{"compound": "Sn3S2Cl2", "space_group": "C2/m", "method": "HSE06 with spin-orbit coupling", "signed inversion gap at the HSE06 level (positive if normal, negative if inverted) [eV]": 1.93, "HSE06 band gap including spin–orbit coupling [eV]": 1.34, "HSE06 topologically non-trivial gap [eV]": 0.00}
{"compound": "LiMnTiO4", "space_group": "Imma", "system": "gap: HSE06, wavelength: 589, thickness: 50", "method": "r2SCAN+U with independent particles and HSE06's gap, at long wavelengths", "long-wavelength refractive index (IPA)": 2.12, "static birefringence Δn (IPA)": 0.231}